Computed values

HSE06 ΔSCF gives an O atom (bonded to 2 Zn at 1.90 Å and 1 In at 2.01 Å; 2.5 Å from the defect's centre; 0.3 Å into the amorphous InGaZnO4 from the interface) at an O vacancy (charge 0; 2.4 Å into the amorphous InGaZnO4 from the interface) in a stack of bilayer of a-HfO2 on top of a-InGaZnO4 (remark: atoms' shifts narrowly missed their lab check; one small model of the interface; includes a wider rearrangement of the stack; atoms move off their sites) an O 1s core-level shift (CLS) referenced to the same atom in the defect-free cell of 0.24 eV.
LAK ΔSCF on r²SCAN geometries predicts that an O atom (neighbours Ga at 1.82 Å (which has 4 O), Ga at 1.94 Å (4 O), Ga at 1.95 Å (4 O); 1.69 Å from the defect) at an O vacancy (charge +2; the missing O was bonded to 2 Ga and 1 Zn; nearest metals Ga at 1.9 Å, Ga at 2.1 Å, Zn at 2.5 Å, Ga at 3.4 Å and Ga at 3.5 Å) in amorphous Ga-Zn-O with Ga:Zn = 2:1 (remark: not checked against measurements; a learned potential made the glass; without the cell's charged background, about 0.2 eV higher per unit of positive charge) has an O 1s core-level shift (CLS) from the mean O binding energy in the pristine film of 1.30 eV.
LAK ΔSCF on r²SCAN geometries predicts that an O atom (neighbours Ga at 1.81 Å (which has 4 O), Zn at 2.06 Å (5 O), In at 2.23 Å (6 O), In at 2.31 Å (6 O); 2.72 Å from the defect) at an O vacancy (charge +2; the missing O was bonded to 1 In, 2 Ga and 1 Zn; nearest metals Zn at 2.4 Å, Ga at 2.5 Å, In at 2.8 Å, Ga at 2.9 Å and Ga at 3.5 Å) in amorphous In-Ga-Zn oxide (In:Ga:Zn = 3:2:1) (remark: not checked against measurements; a learned potential made the glass; without the cell's charged background, about 0.2 eV higher per unit of positive charge) has an O 1s core-level shift (CLS) from the mean O binding energy in the pristine film of 0.66 eV.
r²SCAN ΔSCF predicts that an O atom (of a hydroxyl; neighbours Ga at 1.87 Å (which has 4 O), Ga at 1.94 Å (5 O); H at 0.997 Å; 1.0 Å from the defect) at an O vacancy holding two H (charge +2; as one H on metal and a hydroxyl; the missing O was bonded to 3 Ga; nearest metals Ga at 1.9 Å, Ga at 2.0 Å, Ga at 2.4 Å, In at 3.3 Å and Ga at 3.3 Å) in amorphous In-Ga-O with In:Ga = 1:1 (remark: a learned potential made the glass; without the cell's charged background, about 0.2 eV higher per unit of positive charge) has an O 1s core-level shift (CLS) from the mean O binding energy in the pristine film of 1.67 eV.
r²SCAN ΔSCF gives copper replacing yttrium in cubic yttrium sesquioxide (charge -2, on the Y site with 6 O at 2.25 to 2.33 Å, atom: O with 1 Cu at 1.90 Å and 3 Y at 2.24 to 2.33 Å, 1.9 Å from the defect) (remark: such values missed their lab check) an EB(O 1s) − EB(O 1s, perfect crystal) of -0.38 eV, an initial-state O 1s binding-energy shift with respect to the pristine crystal of -0.30 eV and a final-state contribution to the O 1s core-level shift relative to the perfect crystal of -0.08 eV.
HSE06 ΔSCF predicts that an O atom (bonded to 1 Si at 1.65 Å and 2 Hf at 2.09 to 2.58 Å; 3.5 Å from the defect's centre; 0.9 Å into the amorphous SiO2 from the interface) at interstitial H (charge +1; 2.0 Å into the amorphous SiO2 from the interface) in a stack of bilayer of a-Hf0.5Zr0.5O2 on top of a-SiO2 (remark: atoms' shifts narrowly missed their lab check; one small model of the interface; not converged with the cell's size) has an O 1s core-level shift (CLS) referenced to the same atom in the defect-free cell of 0.35 eV.
r²SCAN ΔSCF gives an O atom (neighbours Ga at 1.87 Å (which has 5 O), Ga at 1.97 Å (4 O), In at 2.03 Å (6 O); 3.56 Å from the defect) at an O vacancy (charge 0; the missing O was bonded to 4 Ga; nearest metals Ga at 1.9 Å, Ga at 1.9 Å, Ga at 2.4 Å, Ga at 2.8 Å and Ga at 3.1 Å) in amorphous In-Ga oxide (In:Ga = 1:5) (remark: not checked against measurements; a learned potential made the glass; includes a lasting rearrangement of the glass) an O 1s core-level shift (CLS) from the mean O binding energy in the pristine film of -0.78 eV.
HSE06 ΔSCF on r²SCAN geometries predicts that an O atom (neighbours Zn at 1.93 Å (which has 4 O), Zn at 2.01 Å (5 O), Zn at 2.10 Å (4 O), In at 2.14 Å (5 O); 2.03 Å from the defect) at an O vacancy (charge +2; the missing O was bonded to 2 In and 2 Zn; nearest metals In at 2.4 Å, In at 2.4 Å, Zn at 2.5 Å, Zn at 2.5 Å and Zn at 2.8 Å) in amorphous In-Zn-O with In:Zn = 1:2 (remark: not checked against measurements; a learned potential made the glass; includes a lasting rearrangement of the glass; without the cell's charged background, about 0.2 eV higher per unit of positive charge) has an O 1s core-level shift (CLS) from the mean O binding energy in the pristine film of 0.59 eV.
r²SCAN ΔSCF predicts that an O atom (neighbours Zn at 1.84 Å (which has 3 O), Ga at 1.94 Å (5 O), In at 2.19 Å (6 O); 2.63 Å from the defect) at interstitial H (charge -1; as H on metal; nearest metals Zn at 1.8 Å, In at 2.0 Å, Zn at 2.0 Å, Ga at 3.1 Å and Zn at 3.6 Å) in non-crystalline In–Ga–Zn oxide with [In]:[Ga]:[Zn] = 1:3:2 (remark: not checked against measurements; a learned potential made the glass; usually not the lowest form at this charge; includes a lasting rearrangement of the glass; without the cell's charged background, about 0.2 eV higher per unit of positive charge) has an O 1s core-level shift (CLS) from the mean O binding energy in the pristine film of -1.01 eV.
r²SCAN ΔSCF on HSE06 geometries predicts that an O atom (bonded to 1 H at 0.96 Å, 1 Zn at 2.20 Å and 1 In at 2.21 Å; bonded to the added H; 4.7 Å into the amorphous InGaZnO4 from the interface) at a Ga vacancy with added 2 H (charge -1; 2.3 Å into the amorphous InGaZnO4 from the interface) in a stack of bilayer of a-Al2O3 on top of a-InGaZnO4 (remark: atoms' shifts narrowly missed their lab check; one small model of the interface; includes a wider rearrangement of the stack; an unsure alignment; the passivant doesn't stay bonded at the defect) has an EB − ⟨EB⟩ for O 1s (average taken inside the amorphous InGaZnO4 without the defect) of 1.31 eV.
r²SCAN ΔSCF gives an O atom (of a hydroxyl; neighbours Zn at 2.06 Å (which has 4 O), Zn at 2.14 Å (5 O), Zn at 2.15 Å (4 O); H at 0.976 Å; 0.98 Å from the defect) at interstitial H (charge -1; as a hydroxyl; nearest metals Zn at 2.4 Å, Zn at 2.5 Å, Zn at 2.7 Å, Zn at 2.8 Å and In at 2.8 Å) in amorphous In-Zn oxide (In:Zn = 1:5) (remark: a learned potential made the glass; it may ionize in a larger cell; metals trap two of the electrons, and in HSE06 such forms are almost never as stable as charge +1; includes a lasting rearrangement of the glass; without the cell's charged background, about 0.2 eV higher per unit of positive charge) an O 1s core-level shift (CLS) from the mean O binding energy in the pristine film of 1.41 eV.
LAK ΔSCF on r²SCAN geometries predicts that an O atom (neighbours Ga at 1.89 Å (which has 4 O), Ga at 1.94 Å (5 O), Ga at 1.95 Å (4 O); 3.29 Å from the defect) at an O vacancy (charge +2; the missing O was bonded to 1 In and 2 Ga; nearest metals Ga at 2.1 Å, Ga at 2.3 Å, In at 3.2 Å, In at 3.4 Å and Ga at 3.5 Å) in non-crystalline In–Ga–Zn oxide with [In]:[Ga]:[Zn] = 1:2:1 (remark: not checked against measurements; a learned potential made the glass; the structure isn't a minimum in HSE06; includes a lasting rearrangement of the glass; without the cell's charged background, about 0.2 eV higher per unit of positive charge) has an O 1s core-level shift (CLS) from the mean O binding energy in the pristine film of 0.89 eV.
r²SCAN ΔSCF on HSE06 geometries predicts that an O atom (bonded to 3 Hf at 1.97 to 2.08 Å; 3.0 Å from the defect's centre; 0.6 Å into the amorphous HfO2 from the SiO2/HfO2 interface nearest the channel's upper face) at an O vacancy (charge +2; 1.6 Å into the amorphous HfO2 from the SiO2/HfO2 interface nearest the channel's upper face) in a stack of HfO2/SiO2 (IL)/Si(001) (remark: atoms' shifts narrowly missed their lab check; one small model of the interface; includes a wider rearrangement of the stack; atoms move off their sites; the defect has rebonded away from its first site; a final state kept from drawing electrons into an empty level; without the defect, a final state kept from drawing electrons into an empty level; not converged with the cell's size) has an O 1s core-level shift (CLS) referenced to the same atom in the defect-free cell of 0.00 eV.
PBEsol ΔSCF on r²SCAN geometries predicts that interstitial H next to interstitial H in hexagonal La2O3 (P-3m1) (charge 0, atom: O with 4 La at 2.33 to 2.46 Å, 2.4 Å from the defect) (remark: such values missed their lab check) has an O 1s XPS chemical shift vs. the equivalent site in the defect-free crystal of -0.05 eV and an O 1s binding energy minus its site-averaged value in the defect-free lattice of 0.08 eV.
HSE06 ΔSCF on r²SCAN+rVV10 geometries predicts that an O atom (in C4H13N2OSn; bonded to H and Sn, and to Hf of the surface) of the adsorbed product of the step O-Sn(NMe2)3* + H2O → O-Sn(NMe2)2(OH)* + HNMe2 (earlier: Sn(NMe2)4 binds at O-H and loses NMe2 as HNMe2) on (-111)-oriented monoclinic HfO2 after surface hydroxylation (2.3 × 10¹⁴ terminal and 2.3 × 10¹⁴ bridging OH groups/cm²) (at a coverage of 0.76/nm²) (remark: not checked against measurements; the product may have lower forms) has an oxygen 1s core-electron binding energy shift (ΔCEBE) from O bonded to 2 H in gaseous H2O of -2.48 eV.
PBEsol ΔSCF on HSE06 geometries predicts that an O atom (bonded to 1 H at 0.98 Å and 3 In at 2.27 to 2.30 Å; bonded to the added H; 2.8 Å into the bixbyite In2O3 from the interface) at Hf on In's site with added H (charge +2; 3.6 Å into the bixbyite In2O3 from the interface) in a stack of In2O3(001) (bixbyite, Ia-3) with an amorphous Al2O3 overlayer (remark: atoms' shifts narrowly missed their lab check; one small model of the interface) has a core-level O 1s binding-energy shift (relative to the mean line inside the bixbyite In2O3 without the defect) of 2.26 eV, an initial-state part of the O 1s shift (relative to the mean line inside the bixbyite In2O3 without the defect) of 1.61 eV and a final-state (screening) part of the O 1s shift (relative to the mean line inside the bixbyite In2O3 without the defect) of 0.65 eV.